First-principles data

GGA-PBE run on WS2 in P63/mmc, -0.8% biaxial strain in the (0001) plane finished: calculated VBM–CBM gap = 0.91 eV; vs measured: unstrained WS2 (2H, P63/mmc): band gap = 1.3 eV (bulk)
r²SCAN run on orthorhombic Na2NiO2 in Immm, #71, +2% uniaxial strain parallel to [100] finished: E(ε) − E(0) = 3.661 meV/atom, uniaxial stress (+ tensile, − compressive) = 4.799 GPa
GGA-PBEsol run on rhombohedral ordered In0.5GaAl0.5O3 in R3, #146 finished: formation energy from the elements = -2.12 eV atom⁻¹
GGA-PBEsol run on Sc2InN3 in P-3m1, +2.4% biaxial strain in the (0001) plane finished: calculated E_g (direct) = 2.156 eV
SevenNet-0 (machine-learned potential) run on tetragonal Sr2TiNbO6 in P4/mmm, #123 finished: Hill shear modulus = 79.06 GPa, E_VRH = 204.5 GPa, elastic stiffness constant C11 = 302.4 GPa, elastic stiffness constant C12 = 97.48 GPa, elastic stiffness constant C13 = 99.51 GPa, elastic stiffness constant C33 = 287.7 GPa
WC run on rhombohedral nickel oxide in R-3m, #166 finished: maximum local spin moment = 1.356 μ_B; vs measured: ordered moment = 2 μB (rhombohedral, for Ni, neutron diffraction)
GW (G0W0@PBEsol) run on matlockite-type CaFCl finished: calculated VBM–CBM gap = 8.91 eV
SevenNet-l3i5+D3(BJ) (machine-learned potential) run on rhombohedral ScIn3O6 in R-3, #148 finished: formation energy from the elements = -2.13 eV atom⁻¹